First-principles data

K2NaBP2 in C2/m, substitutional Sr impurity at the K site (SrK) (6-fold site), 1 of 12 replaced | DFT (LDA) (remark: doubtful) | net spin magnetization integrated over the cell: 0.419 Bohr magnetons | highest spin magnetic moment among all atomic sites: 0.039 Bohr magnetons
H2VO3 in C2/c, Ta substituting for V, 12.5% Ta | DFT (r2SCAN) | net spin magnetization integrated over the cell: 8 Bohr magnetons | highest spin magnetic moment among all atomic sites: 1.046 Bohr magnetons
AgAlSiS4 in I-4, substitutional Zn impurity at the Al site (ZnAl), 1 of 5 replaced | DFT-PBEsol (remark: doubtful) | net spin magnetization integrated over the cell: 0.217 Bohr magnetons | highest spin magnetic moment among all atomic sites: 0.011 Bohr magnetons
Cu2CdSnSe3Te in P1, Nb substituting for Sn, 1 in 5 | r2SCAN+rVV10 | net spin magnetization integrated over the cell: 0.925 Bohr magnetons | highest spin magnetic moment among all atomic sites: 0.676 Bohr magnetons
HSbS2 in P-1, neutral Sb-on-S antisite (SbS) (next to 1 H), 32-site supercell | rVV10 (remark: doubtful) | net spin magnetization integrated over the cell: 0.333 Bohr magnetons | highest spin magnetic moment among all atomic sites: 0.066 Bohr magnetons
GaAl7N8 in Fmm2, neutral Al vacancy defect (VAl) (site 3 of 4), 48-site supercell | DFT (LDA) (remark: doubtful: the moment doesn't fit the electron count, so bands are partly filled on this k-mesh) | net spin magnetization integrated over the cell: 0.594 Bohr magnetons | highest spin magnetic moment among all atomic sites: 0.073 Bohr magnetons
Pb4SeTe3 in Pmmm, neutral Pb vacancy defect (VPb) (site 3 of 3), 32-site supercell | DFT (r2SCAN) (remark: doubtful: the moment doesn't fit the electron count, so bands are partly filled on this k-mesh) | net spin magnetization integrated over the cell: 1.004 Bohr magnetons | highest spin magnetic moment among all atomic sites: 0.230 Bohr magnetons
TiRuO3 in R-3, neutral B in an interstitial position (B_i), 40-site supercell | TASK | net spin magnetization integrated over the cell: 1 Bohr magnetons | highest spin magnetic moment among all atomic sites: 0.611 Bohr magnetons
PbBrI in R-3m, substitutional Te impurity at the I site (TeI), 1 of 8 replaced | mTASK | net spin magnetization integrated over the cell: 1.006 Bohr magnetons | highest spin magnetic moment among all atomic sites: 0.316 Bohr magnetons
tellurium trioxide in R-3c, substitutional Ca impurity at the Te site (CaTe), 1 of 8 replaced | r2SCAN+D3(BJ) | net spin magnetization integrated over the cell: 4 Bohr magnetons | highest spin magnetic moment among all atomic sites: 0.418 Bohr magnetons
double perovskite Ba2MoNiO6, neutral Mo-on-Ni antisite (MoNi), 40-site supercell | DFT (r2SCAN) (remark: not the ground state) | net spin magnetization integrated over the cell: 8 Bohr magnetons | highest spin magnetic moment among all atomic sites: 1.706 Bohr magnetons
RuCd2C6N6 in P-31m, Ga substituting for Cd, 1 in 6 | MS-PBEl | net spin magnetization integrated over the cell: 1 Bohr magnetons | highest spin magnetic moment among all atomic sites: 0.373 Bohr magnetons
Cd2HgS3 in Cm, substitutional Cu impurity at the Cd site (CuCd) (site 4 of 4), 1 of 12 replaced | DFT-PBEsol (remark: doubtful) | net spin magnetization integrated over the cell: 0.243 Bohr magnetons | highest spin magnetic moment among all atomic sites: 0.078 Bohr magnetons
Na3VBr6 in C2, neutral Na vacancy defect (Va_Na) (site 2 of 3), 30-site supercell | DFT (r2SCAN) | net spin magnetization integrated over the cell: 5 Bohr magnetons | highest spin magnetic moment among all atomic sites: 1.703 Bohr magnetons
Na6OTe2 in P-3m1, neutral Na vacancy defect (VNa), 27-site supercell | DFT (r2SCAN) (remark: doubtful: the moment doesn't fit the electron count, so bands are partly filled on this k-mesh) | net spin magnetization integrated over the cell: 0.889 Bohr magnetons | highest spin magnetic moment among all atomic sites: 0.225 Bohr magnetons
lanthanum tantalate in Cmc2_1, substitutional Rh impurity at the Ta site (RhTa), 1 of 4 replaced | DFT-PBEsol | net spin magnetization integrated over the cell: 2 Bohr magnetons